Hf1 Pt1 S4 (space group P2/m) by PET-OMAD-S (machine-learned potential) (remark: doubtful: it includes the strain energy of another functional's geometry) -> heat of formation -0.92 eV per atom
Cd1 Ce1 Cu1 O4 (space group I4mm), under uniaxial strain of +1% in the [110] direction by SevenNet-0 (machine-learned potential) -> mean atomic volume 12.9 Å3/atom